formula & space group & method & result \\
\hline
Eu2BiInO7 & Imma, #74 & r²SCAN & me*[010] 7.5 m_e; electron effective mass along the c axis 8.0 m_e; me*[100] 9.0 m_e \\
Ca2Cu2Sn & C2/c, #15 & r²SCAN & volume per atom 21.9 Å3/atom \\
Mn5Rh6Ga & Immm & r²SCAN & maximum ρλ over the transport axes 24.0 ×10⁻¹⁶ Ω m² \\
Hf6PtSn & Pm-3, #200 & r²SCAN & ΔEf -0.40 eV per atom \\
pentlandite-type Co8RhS8 & - & HSE & calculated band gap 0.00 eV \\
Sr2CaP4 & Fdd2, #43 & HSE & calculated lowest direct bandgap 1.63 eV; calculated Eg (with SOC) 1.49 eV \\
KHg2MnCl8 & P-1, #2 & r2SCAN+U+rVV10 & average Bader volume per K atom 22.4 Å^3; average Bader volume per Hg atom 21.8 Å^3; average Bader volume per Mn atom 9.6 Å^3; average Bader volume per Cl atom 28.7 Å^3 \\
Hf3CoPd2Al3 & P-62m, #189 & r²SCAN & maximum ρλ over the transport axes 43.1 ×10⁻¹⁶ Ω m² \\
Ag4GeTe3 & Cc, #9 & r2SCAN+rVV10 & elastic constant C46 -3.2 GPa \\
YInSn2Br8 & P2/m, #10 & HSE & calculated band gap 2.43 eV \\
NaLi2PuCl8 & P-1, #2 & r2SCAN+rVV10 shifted to the HSE06 gap & calculated onset energy in excess of the band gap Eg 0.22 eV; direct absorption edge (α = 10 μm⁻¹) 1.67 eV; α at 589 nm (direct transitions only) 11 per μm; ideal solar cell efficiency for a 0.5 μm thick absorber with direct absorption only 27.1 % \\
PuI2Cl & Immm, #71 & r2SCAN+rVV10 & E above hull 56 meV atom⁻¹; cohesive energy 3.71 eV per atom; density 5.52 g/cm³; E_form (SOC) -1.692 eV per atom \\
Ti6MoGa & P-6m2, #187 & r²SCAN & net magnetization 0.00 Bohr magnetons per atom \\
Fr2Ag2TiSe4 & C222 & HSE & calculated lowest direct bandgap 2.70 eV; calculated Eg (with SOC) 2.13 eV; calculated lowest direct energy gap with spin–orbit effects 2.70 eV \\
La2Ir3AuGa4 & P-4m2 & r²SCAN & σ_abs/V for a small spherical nanoparticle in water at λ = 400–700 nm 17 μm²/μm³; σ_abs/V for a small spherical nanoparticle in water at λ = 700–1350 nm 5.6 μm²/μm³ \\
BaPd2Ga5 & Immm & r²SCAN & maximum ρλ over the transport axes 23.0 ×10⁻¹⁶ Ω m² \\
Lu3Os & Pnma, #62 & r²SCAN & bulk elastic modulus 78 GPa \\
Na3VCl6 & C2, #5 & r2SCAN+U+rVV10 & E above hull 20 meV atom⁻¹; density 2.33 g/cm³ \\
C8H12Cl2N4Zn & P-1, #2 & r2SCAN+rVV10 shifted to the HSE06 gap & static refractive index n(0) 1.74; electronic dielectric constant 3.01; refractive index at 589 nm 1.77; birefringence in the long-wavelength limit 0.243; refractive-index anisotropy at 589 nm 0.280; Abbe coefficient 26 \\
Zr3Pd3ZnIn2 & Amm2 & r²SCAN & density of electronic states at εF 0.36 per eV per atom \\
Sr2InBi5 & I4/mmm, #139 & r2SCAN+rVV10 & optical dielectric constant (real part, 633 nm) -20; optical dielectric constant (imaginary part, 633 nm) 16 \\
SmCoB5O10 & P21/c, #14 & r2SCAN+U & electron density-of-states effective mass 26 m_e; electron effective density of states (Nc) at 300 K 3.4e+21 cm⁻³; energy separation to the next conduction band of the same spin 0.00 eV; spin splitting between the conduction band edges 1.97 eV; mh* 32 m_e; valence-band density-of-states effective mass 9.8 m_e \\
Sc2NTe & R-3m & r²SCAN & electric field gradient Vzz at Sc 1.02 ×10²¹ V/m²; quadrupole asymmetry parameter for scandium 0.00; magnitude of the Sc quadrupole coupling constant 5.42 MHz; highest zero-field quadrupole resonance frequency of the Sc nuclei 1.16 MHz; electric field gradient Vzz at N -0.31 ×10²¹ V/m²; quadrupole asymmetry parameter for nitrogen 0.00 \\
Ca3Ni2Ga3 & Cmcm, #63 & r²SCAN & interband ε2 at 0.5 eV 99; interband ε2 at 0.75 eV 56; interband ε2 at 1 eV 34; interband ε2 at 1.25 eV 23; interband ε2 at 1.5 eV 16; interband ε2 at 2 eV 14 \\